DFT results

Compound & Case & Method & Remark & Result \\
\hline
Al(N(CH3)2)2(iPr-amd) adsorbed on Al/Cu-terminated θ-CuAl2(101) & iPr-amd: N,N'-diisopropylacetamidinate & rev-vdW-DF2 & - & ΔE$_{ZPE}$ upon adsorption 0.1 eV; total net Bader charge summed over the adsorbate atoms -0.38 e; work-function difference between the surface with and without the adsorbate, one adsorbate per 1.88 nm² -1.36 eV; upper end of the adsorbate's harmonic vibrational spectrum 3088 cm-1 \\
interstitial H in amorphous In-Sn-Zn oxide (In:Sn:Zn = 1:1:1) & - & HSE06 & a learned potential made the glass; not checked against measurements; leaves out levels buried in the valence band; some of its traps are shallow in r2SCAN, and may ionise in a larger cell & SD of the filled KS defect eigenvalue over sites, q = -1, OH plus trapped electron pair 0.44 eV \\